Within r2SCAN meta-GGA, Al(Ge) (4-fold site) in cubic spinel Ge3N4 (1 in every 12 substituted) is found to have a total spin magnetic moment of the cell of 1 Bohr magnetons and a maximum spin magnetic moment on a single atom of 0.082 Bohr magnetons.

Within GGA-PBE, neutral V(W) in 2H-WSe2 (24-atom supercell) (remark: doubtful: the moment doesn't fit the electron count, so bands are partly filled on this k-mesh) is found to have a total spin magnetic moment of the cell of 0.747 Bohr magnetons and a maximum spin magnetic moment on a single atom of 0.131 Bohr magnetons.

Within revPBE, neutral V(P) (next to 2 Al and 2 In) in InAl2P3 [Imm2] (30-atom supercell) is found to have a total spin magnetic moment of the cell of 1 Bohr magnetons and a maximum spin magnetic moment on a single atom of 0.059 Bohr magnetons.

Within DFT-LDA, neutral V(F) (site 3 of 4) in CsP4F13 [I-4] (36-atom supercell) (remark: doubtful) is found to have a total spin magnetic moment of the cell of 0.333 Bohr magnetons and a maximum spin magnetic moment on a single atom of 0.082 Bohr magnetons.

Neutral V(I) in Mg2AlN2I [I-4m2] (30-atom supercell) was studied in r2SCAN meta-GGA, where its total spin magnetic moment of the cell equals 1 Bohr magnetons and its maximum spin magnetic moment on a single atom equals 0.026 Bohr magnetons.

Within GGA-PBEsol, neutral H(i) in LuScSi2O7 [C2] (33-atom supercell) (remark: doubtful) is found to have a total spin magnetic moment of the cell of 0.926 Bohr magnetons.

Within HSE06 hybrid DFT, Bi(Hf) (8-fold site) in Hf3TiO8 [Fmm2] (1 in every 6 substituted) (remark: doubtful) is found to have a total spin magnetic moment of the cell of 0.000 Bohr magnetons and a maximum spin magnetic moment on a single atom of 0.000 Bohr magnetons.

Within PBE+D3(BJ), C(N) (site 4 of 6) in In3GaAl2N6 [P3m1] (1 in every 18 substituted) (remark: doubtful) is found to have a total spin magnetic moment of the cell of 0.120 Bohr magnetons and a maximum spin magnetic moment on a single atom of 0.030 Bohr magnetons.

Neutral V(In) (site 1 of 3) in In3GaAl2P6 [P3m1] (36-atom supercell) was studied in r2SCAN meta-GGA (remark: doubtful), where its total spin magnetic moment of the cell equals 0.209 Bohr magnetons and its maximum spin magnetic moment on a single atom equals 0.027 Bohr magnetons.

Cl(Se) (site 1 of 3) in Hf2TiS3Se3 [P3m1] (1 in every 12 substituted) was studied in PBE+D3(BJ), where its total spin magnetic moment of the cell equals 0.995 Bohr magnetons and its maximum spin magnetic moment on a single atom equals 0.269 Bohr magnetons.

Within DFT-LDA, As(C) (site 6 of 6) in TiSiC2 [P3m1] (1 in every 24 substituted) (remark: doubtful: the moment doesn't fit the electron count, so bands are partly filled on this k-mesh) is found to have a total spin magnetic moment of the cell of 0.536 Bohr magnetons and a maximum spin magnetic moment on a single atom of 0.066 Bohr magnetons.

Neutral Ge(As) in Ge2As2Te5 [P-3m1] (36-atom supercell) was studied in rev-vdW-DF2 (remark: doubtful), where its total spin magnetic moment of the cell equals 0.002 Bohr magnetons and its maximum spin magnetic moment on a single atom equals 0.000 Bohr magnetons.